Benchmark for MgO (Fm-3m)

Formation energy
- calculated, revPBE: -2.532 eV/atom
- calculated, r2SCAN+U+rVV10: -3.052 eV/atom
- calculated, HSE: -2.799 eV/atom
- calculated, PBE+D3: -2.792 eV/atom
- calculated, LAK: -2.965 eV/atom
- calculated, GGA-PBE: -2.693 eV/atom
- calculated, B3LYP: -3.022 eV/atom
- calculated, rev-vdW-DF2: -2.974 eV/atom
- calculated, GGA-PBEsol: -2.787 eV/atom
- calculated, PET-MAD (a learned potential that was trained on r2SCAN), at its own relaxed structure and not DFT's: -2.985 eV/atom
- calculated, PBE0: -2.815 eV/atom
- calculated, r²SCAN: -2.973 eV/atom
- calculated, DFT-LDA: -3.135 eV/atom
- calculated, r2SCAN+D4: -3.025 eV/atom
- lab: -143.84 kcal/mol, or -3.1188 eV/atom (formation enthalpy, periclase)
- lab: -601.6 kJ/mol, or -3.118 eV/atom (formation enthalpy, 298 K, microcrystal)
- lab: -601.7 kJ/mol, or -3.1181 eV/atom (formation enthalpy, 298.15 K, coarse-grained)
- lab: -602 kJ/mol, or -3.12 eV/atom (formation enthalpy, 298 K)

Shear modulus
- calculated, PBEsol+D3(BJ): 136.3 GPa
- calculated, r²SCAN: 135.6 GPa
- calculated, vdW-DF2: 115 GPa
- calculated, GGA-PBEsol: 126.7 GPa
- calculated, GGA-PBE: 119.9 GPa
- calculated, HSE: 133 GPa
- calculated, rev-vdW-DF2: 125 GPa
- calculated, r2SCAN+D4: 138 GPa
- calculated, optPBE-vdW: 124.5 GPa
- calculated, r2SCAN+U+rVV10: 138 GPa
- calculated, PBE0: 133 GPa
- calculated, LAK: 137 GPa
- calculated, PBEsol0: 140.8 GPa
- calculated, rigid-ion Morse (force field): 101 GPa
- lab: 130.8 GPa
- lab: 132 GPa (298 K)
- lab: 131 GPa (periclase, 298 K, VRH aggregate from single-crystal moduli)
- lab: 128 GPa (cubic, polycrystal, 293 K)

Young's modulus
- calculated, rev-vdW-DF2: 295 GPa
- calculated, GGA-PBEsol: 299.4 GPa
- calculated, HSE: 315 GPa
- calculated, CHGNet 0.3.0 (machine-learned potential): 194.7 GPa
- calculated, GGA-PBE: 285 GPa
- calculated, r2SCAN+D3: 333 GPa
- calculated, PBE0: 314 GPa
- calculated, optB88-vdW: 298 GPa
- calculated, r²SCAN: 321.9 GPa
- calculated, DFT-LDA: 323.5 GPa
- calculated, PBE+U: 281.8 GPa
- calculated, SevenNet-l3i5 (machine-learned potential): 239.4 GPa
- calculated, BLYP: 269 GPa
- calculated, optPBE-vdW: 294.6 GPa
- lab: 332 GPa (298 K, Irtran 5)
- lab: 320 GPa (cubic)
- lab: 300 GPa (298 K)